| formula | symmetry | method | result | measured |
|---|---|---|---|---|
| ZrRuTe | F-43m | DFT (r2SCAN) | optical dielectric constant 15.70; lowest optical phonon frequency 181 1/cm; highest zone-centre phonon wavenumber with the longitudinal-optical (LO) correction 267 1/cm; largest principal refractive index 3.96; average transverse effective charge of ruthenium -6.07 e | - |
| CrThGeO7 | R3m | DFT (r2SCAN) | optical dielectric constant 2.80; lowest optical phonon frequency 22 1/cm; highest zone-centre phonon wavenumber with the longitudinal-optical (LO) correction 1040 1/cm; width of the negative-permittivity region between 770 and 1250 cm⁻¹ 34 1/cm | - |
| TlAg5CdSe4 | Cm | DFT (r2SCAN) | optical dielectric constant 11.49 | - |
| Li2SrGeO4 | I-42m | DFT (r2SCAN) | optical dielectric constant 3.08; lowest optical phonon frequency ω_opt(Γ) 173 1/cm; highest zone-centre phonon wavenumber with the longitudinal-optical (LO) correction 795 1/cm; mean wavenumber of the polar vibrational modes 251 1/cm | - |
| Th2Si(P2O7)3 | P21/m | DFT (r2SCAN) | optical dielectric constant 2.61; lowest optical phonon frequency ω_opt(Γ) 39 1/cm; highest zone-centre phonon wavenumber with the longitudinal-optical (LO) correction 1283 1/cm | - |
| Li2Si2O5 | Ccc2 | DFT (r2SCAN) | optical dielectric constant 2.42 | - |
| ZrV2O7 | R-3m | hybrid DFT (HSE06) | optical dielectric constant 3.27; lowest optical phonon frequency ω_opt(Γ) 36 1/cm; highest zone-centre phonon wavenumber with the longitudinal-optical (LO) correction 1054 1/cm; maximum principal value of the zirconium Born effective charge tensor 8.06 e; largest principal refractive index 1.82 | - |
| BiInTe3 | R-3m | DFT (r2SCAN) | optical dielectric constant 20.02 | - |
| Li2ZrF6 | P-31m | DFT (r2SCAN) | optical dielectric constant 2.28 | - |
| Li4CaSn4Te7 | P2_1/m | DFT (r2SCAN) | optical dielectric constant 14.10 | - |
| CdGeN2 | Pna2_1 | DFT (r2SCAN) | optical dielectric constant 6.11; lowest optical phonon frequency ω_opt(Γ) 89 1/cm; highest zone-centre phonon wavenumber with the longitudinal-optical (LO) correction 826 1/cm | - |
| Na3AsS3 | R3c | DFT (r2SCAN) | optical dielectric constant 4.22; lowest optical phonon frequency ω_opt(Γ) 74 1/cm; highest zone-centre phonon wavenumber with the longitudinal-optical (LO) correction 370 1/cm; mean wavenumber of the polar vibrational modes 107 1/cm | - |
| Zr3O4F4 | P-6 | DFT (r2SCAN) | optical dielectric constant 3.48; lowest optical phonon frequency ω_opt(Γ) 86 1/cm; highest zone-centre phonon wavenumber with the longitudinal-optical (LO) correction 869 1/cm; mean wavenumber of the polar vibrational modes 101 1/cm | - |
| BaHgO2 | R-3m | DFT (r2SCAN) | optical dielectric constant 3.47 | - |
| ferroelectric LiNbO3 | R3c | DFT (r2SCAN) | optical dielectric constant 4.90; lowest optical phonon frequency ω_opt(Γ) 156 1/cm; highest zone-centre phonon wavenumber with the longitudinal-optical (LO) correction 889 1/cm; mean wavenumber of the polar vibrational modes 201 1/cm | electronic permittivity 4.5 (single crystal, at 1060 nm, square of refractive index at 1.06 um) |
| RbLiSiO3 | Cc | DFT (r2SCAN) | optical dielectric constant 2.55; lowest optical phonon frequency ω_opt(Γ) 57 1/cm; highest zone-centre phonon wavenumber with the longitudinal-optical (LO) correction 1104 1/cm; mean wavenumber of the polar vibrational modes 146 1/cm | - |
| Y2O2(O2) | C2/m | hybrid DFT (HSE06) | optical dielectric constant 3.54; lowest optical phonon frequency ω_opt(Γ) -105 1/cm; highest zone-centre phonon wavenumber with the longitudinal-optical (LO) correction 982 1/cm | - |
| alpha-CdSO4 | - | DFT (r2SCAN) | optical dielectric constant 2.96; lowest optical phonon frequency ω_opt(Γ) 64 1/cm; highest zone-centre phonon wavenumber with the longitudinal-optical (LO) correction 1230 1/cm | - |
| KBSe2 | C2/c | DFT (r2SCAN) | optical dielectric constant 4.16 | - |
| Na3HoCl6 | R3 | DFT (r2SCAN) | optical dielectric constant 2.55; lowest optical phonon frequency ω_opt(Γ) 78 1/cm; highest zone-centre phonon wavenumber with the longitudinal-optical (LO) correction 280 1/cm; mean wavenumber of the polar vibrational modes 138 1/cm | - |
| LiVO3 | R3c | DFT (r2SCAN) | optical dielectric constant 5.54 | - |
| Na2Sr2Ti4VSi2O16(PO4) | Pc | DFT (r2SCAN) | optical dielectric constant 3.50; lowest optical phonon frequency ω_opt(Γ) 37 1/cm; highest zone-centre phonon wavenumber with the longitudinal-optical (LO) correction 1099 1/cm; mean wavenumber of the polar vibrational modes 179 1/cm | - |
| Li4Sr3Si2N6 | C2/m | DFT (r2SCAN) | optical dielectric constant 4.69; lowest optical phonon frequency ω_opt(Γ) 44 1/cm; highest zone-centre phonon wavenumber with the longitudinal-optical (LO) correction 913 1/cm; mean wavenumber of the polar vibrational modes 75 1/cm | - |
| half-Heusler TiIrAs | - | DFT (r2SCAN) | optical dielectric constant 16.94; lowest optical phonon frequency 200 1/cm; highest zone-centre phonon wavenumber with the longitudinal-optical (LO) correction 289 1/cm; largest principal refractive index 4.12; average transverse effective charge of iridium -5.14 e | - |